Computed values

BAs (space group P63/mmc), sheet, 2 layers by rVV10 => energy of cleavage 0.37 J/m^2
BiTeI (space group P3m1), sheet, 3 layers by r2SCAN+D3(BJ) => energy of cleavage 0.27 J/m^2
W2MoS5Se (space group Cm), sheet, 1 layer by PBE+D3(BJ) => energy of cleavage 0.55 J/m^2
Ga1 In1 Se2 (space group P-3m1), 2D form, 3L by PET-OMat-S+D3(BJ) (machine-learned potential) => energy of cleavage 0.31 J/m^2
Hf1 S2 Se2 Ti1 (space group Pm), 2D form, 1-layer by PBE+D3(BJ) => energy of cleavage 0.47 J/m^2
Mo1 Se2 (space group P21/m), 2D form, 2L by r2SCAN+D3(BJ) => energy of cleavage 0.43 J/m^2
SnO (space group Pmn21), sheet, 4 layers by r2SCAN+rVV10 => energy of cleavage 0.38 J/m^2
ZrSnSe4 (space group P2/m), sheet, 2 layers by LDA => energy of cleavage 0.32 J/m^2
CdCl2-type CdBr2 (space group R-3m), sheet, 3 layers by r2SCAN+D3(BJ) => energy of cleavage 0.20 J/m^2
C2 Co1 N2 S2 (space group C2/m), 2D form, 1-layer by r2SCAN+rVV10 => energy of cleavage 0.26 J/m^2
TaPtAs2Br2 (space group Pm), sheet, 2 layers by PBE+D3(BJ) => energy of cleavage 0.49 J/m^2
Hf1 S4 Zr1 (space group C2/m), 2D form, 1-layer by PBE+D3(BJ) => energy of cleavage 0.40 J/m^2
B1 N1 (space group P-6m2), 2D form, 4L by rev-vdW-DF2 => energy of cleavage 0.39 J/m^2
3R-MoS2 (space group R3m), 2D form, 4L by PBE+D3(BJ) => energy of cleavage 0.56 J/m^2
Ge1 S1 Se1 (space group P3m1), 2D form, 2L by PBE+D3(BJ) => energy of cleavage 0.38 J/m^2
ZrMoS4 (space group Pmmn), sheet, 1 layer by PBE+D3(BJ) => energy of cleavage 0.51 J/m^2
Ag1 F1 O3 S1 (space group C2/m), 2D form, 1-layer by SevenNet-l3i5+D3(BJ) (machine-learned potential) => energy of cleavage 0.31 J/m^2
Se4 Sn1 Ta1 (space group P2/m), 2D form, 2L by vdW-DF-C09 => energy of cleavage 0.40 J/m^2
S1 Se3 Sn1 Ti1 (space group Pm), 2D form, 2L by PBE+D3(BJ) => energy of cleavage 0.40 J/m^2
Mo1 Se1 Te1 (space group Pmn21), 2D form, 2L by r2SCAN+D3(BJ) => energy of cleavage 0.38 J/m^2
epsilon-InSe (space group P-6m2), 2D form, 1-layer by optB88-vdW => energy of cleavage 0.31 J/m^2
ScSbSe2Te (space group R3m), sheet, 3 layers by PBE+D3(BJ) => energy of cleavage 0.59 J/m^2
Br1 P1 Zn2 (space group P3m1), 2D form, 2L by PET-MAD-S 1.6+D3(BJ) (machine-learned potential) => energy of cleavage 0.32 J/m^2
delta-GaSe (space group P63mc), 2D form, 4L by SevenNet-l3i5+D3(BJ) (machine-learned potential) => energy of cleavage 0.31 J/m^2
Bi1 In1 Se3 (space group R3m), 2D form, 1-layer by PBE+D3(BJ) => energy of cleavage 0.39 J/m^2
Br1 O1 Ti1 (space group Pmmn), 2D form, 2L by PBE+D3(BJ) => energy of cleavage 0.37 J/m^2
GaS (space group R-3m), sheet, 1 layer by r2SCAN+D3(BJ) => energy of cleavage 0.26 J/m^2
C (space group R-3m), 2D form, 2L by r2SCAN+rVV10 => energy of cleavage 0.39 J/m^2
Ga2 Se1 Te1 (space group P3m1), 2D form, 1-layer by MACE-MPA-0+D3(BJ) (machine-learned potential) => energy of cleavage 0.32 J/m^2
Ge2 S1 Se1 (space group Pmc21), 2D form, 2L by LDA (VWN) (remark: doubtful: it includes the strain energy of another functional's geometry) => energy of cleavage 0.40 J/m^2
Bi1 Sb1 Se1 Te2 (space group R3m), 2D form, 3L by PET-OMAD-S+D3(BJ) (machine-learned potential) => energy of cleavage 0.71 J/m^2
As1 Cl3 I3 Sb1 (space group P3), 2D form, 1-layer by MACE-MPA-0+D3(BJ) (machine-learned potential) => energy of cleavage 0.15 J/m^2